First-principles data

rev-vdW-DF2 run on HN(CH3)2 adsorbed on Al-terminated Ni2Al3(10-11) finished: change in zero-point energy upon adsorption = 0.07 eV, sum of net atomic Bader charges over the adsorbate = -0.14 e, work function shift on adsorption at 1 adsorbate per 1.21 nm² = -0.74 eV, highest-frequency harmonic mode of the adsorbate = 3206 cm^-1
rev-vdW-DF2 run on Al(C2H5)2Cp adsorbed on Al-terminated NiAl(100) (remark: an adsorbate's ring lies on the surface, and has nearly left its metal) finished: change in zero-point energy upon adsorption = -0.09 eV, sum of net atomic Bader charges over the adsorbate = -2.85 e, work function shift on adsorption at 1 adsorbate per 1.49 nm² = -0.06 eV, highest-frequency harmonic mode of the adsorbate = 2988 cm^-1